Simulation summary

Compound	Symmetry	Case	Method	Remark	Surface energy σ [J/m²]
bismuth cobaltite	Pnma	(100) surface, spin-unpolarized	r²SCAN	-	1.1
GeMoO4	P-1	(-221) surface	r²SCAN	-	1.4
SrMg2Sb2	P-3m1	(0001) surface	r²SCAN	-	0.6
CaAc2AgAs3	R3m	(01-15) surface	r2SCAN+rVV10	-	0.7
MnCoGa2	P4/mmm	(101) surface	r²SCAN	-	1.6
Sc2Co2Pd2CdIn	P4mm	(100) surface	r²SCAN	-	1.5
MnGeO4	Pmn2_1	(021) surface	r2SCAN+U	may be polar	1.3
Ba8Ta7O24	P3m1	(0001) surface	r²SCAN	-	0.5
LiSbN2	R-3m	(10-17) surface	r²SCAN	-	1.0
Mn5SiO12	C2/m	(11-1) surface	r2SCAN+U	-	1.5
NaFeS2	I-42d	(110) surface	r²SCAN	-	0.6
Ca2TiReO6	P21/c	(012) surface	r²SCAN	-	1.6
Mn2Pd2B	P4/mmm	(112) surface	r²SCAN	-	1.1
Mg2ZrB4O10	Pc	(111) surface	r²SCAN	-	1.4
CoAuO2	P63/mmc	(11-20) surface, no spin	r²SCAN	-	1.7
SrAs2O6	P-31m	(11-22) surface	r2SCAN+rVV10	-	0.9